Computed values

PtPS4 (space group P-1); r²SCAN+rVV10; resistivity–mean free path product along the worst axis 128 ×10⁻¹⁶ Ω m²
IrCrGdO₆ (space group P3̄1c); r²SCAN+U; hole effective mass in the ab plane 2.2 m_0; m_h* (∥ c) 1.6 m_0